DFT results

an interstitial O2 molecule in amorphous In-Zn oxide (In:Zn = 1:2), at a site beside a void where it rests at charge 0 as a triplet O2 molecule, with O bonded to no metal, and O bonded to no metal by DD-PBE0 (remark: a learned potential made the glass; not checked against measurements, and a related check on crystals missed; one site in one model) -> (0/2-) transition level below the conduction band 0.93 eV, (0/1-) acceptor level below the conduction band 0.84 eV, (1-/2-) double acceptor level below the conduction band 1.02 eV
O vacancy near the interface of ZrO2/SiO2 on Si(001), 2.2 Å into the amorphous SiO2 from interface 1, the upper (001) face of Si against SiO2, at a site bonded to 2 Si by TASK (remark: one site in one model; not converged with the cell's size; the same calculation in HSE06 missed its lab check) -> effective U for charge state +1 0.66 eV
gaseous Si(nPr)(OMe)3, name: trimethoxy(propyl)silane by ωB97X-D3(BJ) -> zero-point vibrational energy (ZPVE) 6.102 eV
Ru(0001) under a methylated silica monolayer that faces it with 2 methyl groups and 2 hydroxyl groups per Si8O12 cell, a model of a low-k dielectric by RPBE+D4 (remark: not checked against measurements; an idealized interface; its dispersion energy is unsure) -> adhesion work 0.304 J/m2
the gas-phase dissociative ionization e⁻ + Bi(NH2)2 → Bi(NH2) + NH2⁺ + 2 e⁻ by r2SCAN-D4//ωB97X-D3(BJ) (remark: not checked against measurements) -> thermochemical threshold E_th(0 K) 12.94 eV
cubic boron arsenide, Ni_{B}, charge -1, 2 unpaired electrons by PBEsol (partly with r2SCAN force constants) + T-matrix (remark: not checked against measurements; leaves out scattering by the defect's spin or reorientation; from a small supercell, whose images affect the defect strongly; sensitive to a small gap between the defect's levels) -> resonant frequency of phonon–defect scattering 1.8 THz
a-InGaZnO (In:Ga:Zn = 2:2:1), O atom (bonded to 3 In at 2.06 to 2.14 Å), defect-free, quenched sample 1 by r2SCAN with semicore states (remark: such values missed their lab check; a learned potential made the glass) -> electric quadrupole coupling constant C_Q of the O-17 nucleus 5.07 MHz
ZrCl4 on the hydroxylated (111) surface of cubic bixbyite In2O3, 3.4 bridging OH nm⁻², coverage 0.56 per nm², reacted: split into ZrCl3 (on In and O) and Cl (on In), 1 Zr-Cl bond opened by rev-vdW-DF2//r2SCAN+rVV10 (remark: not checked against measurements; other products may be lower) -> adsorption energy of the reacted state relative to the gas-phase molecule (negative if exothermic) -2.84 eV
copper dialuminide [No. 140], vanadium on the aluminum site by GGA-PBEsol (remark: it's magnetic in only some functionals) -> V defect site moment along the supercell's total magnetic moment 1.34 Bohr magnetons
1T-hafnium disulfide, Sn_{Hf}, with the pure elements as reservoirs by rev-vdW-DF2 with HSE06 band edges (remark: not checked against measurements) -> midgap formation energy 4.07 eV, favored charge state for the Fermi level at the gap center 0.00 e
pristine Rh(111), Cl atom (bonded to Si) of intact adsorbed SiCl4, coverage 1.01 per nm² by PBEsol ΔSCF on r2SCAN+rVV10 geometries (remark: not checked against measurements; at best metastable, as a reacted form is lower; a charge-transfer final state, so the main line may lie higher) -> Cl 2p3/2 BE shift (after adding the work function of the surface without adsorbates, reference: Cl attached to Si in SiCl4 vapor) -0.94 eV
a free-standing (101) film of 5 cation layers cut from tetragonal (P42/nmc) HfO2, indexed on a 3.6 × 3.6 × 5.2 Å cell, with 6 H2O taken up on each face per 45 Å² cell by PBEsol on r2SCAN+rVV10 geometries (remark: the same calculation in r2SCAN+rVV10 missed its lab check) -> surface energy per unit area (mean of both faces, relative to the crystal and free H2O at 0 K) -0.9 J/m2, adsorption energy per H2O relative to the bare film (negative if favorable) -1.005 eV
OH-terminated amorphous SiO2 (4.1 OH nm⁻²), reaction O-H* + Mo(NMe2)4 → O-Mo(NMe2)3* + HNMe2 (Mo(NMe2)4 = tetrakis(dimethylamido)molybdenum), 1.45 nm² cell, gas at 10 Pa by transition-state theory on rev-vdW-DF2//r2SCAN+rVV10 (remark: this method missed its lab check on sticking probabilities; an upper limit; no saddle was found; one patch of a glass that a learned potential made; the slab has a lower form) -> log10 of the fraction of impinging molecules that react at 250 °C 0.0
β-Si3N4(0001) (6.0 NH2/nm², 6.0 NH/nm²), C atom (in C7H14HfN3; bonded to 3 H and N; one of 2 alike) of the adsorbed product of the step N-Hf(C5H5)(NMe2)2* + N2H4 → N-Hf(C5H5)(NMe2)(NHNH2)* + HNMe2 (earlier: HfCp(NMe2)3 binds at N-H and loses NMe2 as HNMe2), coverage 0.67 per nm² by HSE06 ΔSCF on r2SCAN+rVV10 geometries (remark: not checked against measurements; the product may have lower forms) -> XPS C 1s chemical shift referenced to C bonded to 3 H and one N in gaseous tris(dimethylamido)cyclopentadienylhafnium -1.14 eV
H2O2 adsorbed on bare cubic TaN(100), distorted, coverage 0.65 per nm², reacted: split into 2 × OH (on Ta), 1 O-O bond opened by r2SCAN+rVV10 (remark: this method missed its lab check; the thin slab distorts; the surface is metastable, as it has a lower form; other products may be lower) -> adsorption energy of the reacted state relative to the gas-phase molecule (negative if exothermic) -7.20 eV
gaseous HfCl2(OEt), name: dichloro(ethoxo)hafnium by ωB97M-V without VV10//ωB97X-D3(BJ) (remark: not checked against measurements) -> rotationally averaged electronic polarisability in the static limit 15.4 Å3
amorphous GaZnO_x (Ga/Zn = 5/1), Ga atom (bonded to 4 O; to 5 O without the defect; 2.20 Å from the defect) at an O vacancy (charge +2; the missing O was bonded to 4 Ga; nearest metals Ga at 1.9 Å, Ga at 2.1 Å, Ga at 2.2 Å, Ga at 2.4 Å and Ga at 3.6 Å) by r²SCAN (remark: such values missed their lab check; a learned potential made the glass) -> gallium-71 quadrupolar coupling C_Q 23.3 MHz, electric-field-gradient (EFG) asymmetry η 0.53
bcc Mo(110) / Hf-terminated CuAl2-type Hf2Si(110) junction, listed from the bottom up, matched at 10:3 surface cells, strained by up to 1%, close-packed rows parallel by r²SCAN (remark: this method missed its lab check; an idealized interface; it has moments that may be an artifact; a lower structure may exist) -> W_ad of the Mo/Hf2Si interface with Mo below 4.34 J/m2
pristine NiSi(010) in the Pnma setting with b as the smallest lattice parameter, surface Ni atom (bonded to H and 4 Si, and to Si of the adsorbate; 0.3 Å above the adsorbate-free surface's top heavy atom) beside intact adsorbed SiH(NMe2)3, coverage 0.89 per nm² by r2SCAN ΔSCF on r2SCAN+rVV10 geometries (remark: its lab check passed, but had no case like this; the thin slab distorts; the surface is metastable, as it has a lower form; at best metastable, as a reacted form is lower) -> Ni 2p3/2 binding energy shift relative to the substrate peak 0.07 eV, ΔBE_initial(Ni 2p3/2) vs. substrate peak -0.05 eV, core-hole screening contribution to the Ni 2p3/2 BE shift relative to the substrate signal 0.12 eV
C [Fd-3m], interstitial N, charge -1, no free-carrier scattering by r2SCAN + T-matrix and Boltzmann transport (remark: this method missed its lab check on dopants that give free carriers) -> κ_lat(300 K) at a defect concentration of 1×10¹⁷ cm⁻³ 2330 W/mK, phonon thermal conductivity at 300 K and a defect density of 1 × 10¹⁸ cm⁻³ 2250 W/mK, lattice thermal conductivity κ_l (300 K, 1e19 defects/cm³) 1770 W/mK, k_ph (300 K, defect conc. 1e20 cm⁻³) 884 W/mK, κ_ph (T = 300 K, n_def = 1 × 10²¹ cm⁻³) 388 W/mK
Ru self-adatom on Ru(0001), unreacted with the surface by r2SCAN+rVV10 (remark: this method missed its lab check) -> energy required to remove the adatom from the surface to vacuum as a free atom 5.26 eV
Si dangling bond (backed by two Si and one Ge) with added H near the interface of HfO2/SiO2 on Si0.5Ge0.5(001) strained to Si, 0.6 Å into the Si0.5Ge0.5 from interface 1, the upper (001) face of Si0.5Ge0.5 against SiO2 by HSE (remark: one site in one model; shallow levels aren't counted; a lower structure may be missing) -> charge state with the lowest formation energy at every Fermi level in the Si0.5Ge0.5 gap 0.00 e
CHCCHCO adsorbed on Co(0001) by rev-vdW-DF2 (remark: this method missed its lab check on binding energies) -> free energy of adsorption with harmonic vibrational contributions at 200 °C and 10 Pa -2.44 eV, free energy of adsorption with harmonic vibrational contributions at 300 °C and 10 Pa -2.12 eV, free energy of adsorption with harmonic vibrational contributions at 400 °C and 10 Pa -1.81 eV
the gas-phase dissociative electron attachment e⁻ + Mg(OH)(OMe) → Mg(OMe) + OH⁻ by ωB97M-V//ωB97X-D3(BJ) (remark: not checked against measurements) -> thermochemical threshold E_th(0 K) 2.98 eV
InAs (F-43m) with Be on 1.56% of the In sites (2.8×10²⁰ cm⁻³), periodic array of neutral dopants, at the undoped r2SCAN+rVV10 lattice, no spin-orbit coupling by LAK on r2SCAN geometries (remark: the same calculation in HSE06 missed its lab check) -> blue shift of the absorption edge 0.243 eV, optical (conductivity) effective mass of holes 0.491 mₑ, bare plasma frequency ω_p 0.883 eV
CO2* → CO* + O* on Mo(110) at a CO precoverage of 7.1 nm⁻², 1.12 nm² cell by harmonic transition-state theory on RPBE//rev-vdW-DF2 (remark: no saddle, as the path falls straight to the products) -> decadic logarithm of the forward rate coefficient in s⁻¹ at 200 °C 13.0, decadic logarithm of the forward rate coefficient in s⁻¹ at 300 °C 13.1, decadic logarithm of the forward rate coefficient in s⁻¹ at 400 °C 13.1, 300 °C reverse rate constant per site at unit coverages, log10(k/s⁻¹) -0.8
single Ru atom adsorbed at a close-packed step of Ir(100) by r2SCAN+rVV10 (remark: this method missed its lab check on barriers; functionals disagree on its spin) -> activation energy for adatom hopping on the upper terrace 1.154 eV, barrier to adatom hopping along the ascending step edge, on the lower terrace side 0.935 eV, E_hop for descent over the step (from the upper edge) 1.491 eV, ΔE_ES for the hopping mechanism, E_TS(descent) − E_TS(terrace) 0.414 eV, step-edge exchange barrier for downward transport, referenced to the adatom at the upper edge 1.320 eV, E_ES (exchange), descent saddle relative to terrace saddle 0.243 eV
gaseous La(SH), name: (sulfanyl)lanthanum by ωB97M-V//ωB97X-D3(BJ) -> La(5d) character of the attached electron's orbital at the anion's equilibrium geometry 79 %, La(6s) character of the attached electron's orbital at the anion's equilibrium geometry 12 %, fraction of the relaxed anion's excess-electron orbital outside the occupied free-atom shells 9 %, rms radius of the anion orbital holding the extra electron after geometry relaxation 2.1 Å
aqueous conversion of [VO2(C4H6O6)(H2O)3]⁺ (distorted octahedral, singlet, ligand bound by 1 carboxyl O, protonated at alcohol O ×2 and carboxyl O ×2) to [VO(C4H5O6)(OH)(H2O)2]⁺ (octahedral, singlet, ligand bound by 1 alcohol O and 1 carboxyl O, protonated at alcohol O and carboxyl O ×2), balanced by liquid water; ligand, in any protonation state: L-tartrate by LC-ωPBE-D3(BJ)/SMD//B3LYP-D4 with no outer waters (remark: not checked against measurements) -> standard free energy change ΔG° at 25 °C -18.6 kJ/mol
gas-phase ion-pair formation e⁻ + Ru(C2Me2)(CO)4 → Ru(C2Me2)(CO)3⁻ + CO⁺ + e⁻, C2Me2: 2-butyne by ωB97M-V//ωB97X-D3(BJ) (remark: not checked against measurements; far from the other functionals) -> thermochemical threshold E_th(0 K) 13.94 eV
regular O atom near the a-Al2O3/a-InGaZnO4 interface, 5.1 Å into the amorphous Al2O3 from interface 2, total charge +1, reaction: O-H → H on another O, sought towards the channel's middle by HSE (remark: one path at one site in one model; not checked against measurements) -> barrier for the forward reaction 0.21 eV, E_TS − E_FS 1.12 eV, ΔE = E_final − E_initial -0.91 eV
Ge4Se3S [No. 2], Cu_{i}, an ordered alloy by HSE -> nearest-neighbour distance d_NN of Cu (neighbour: Ge), charge +1 2.36 Å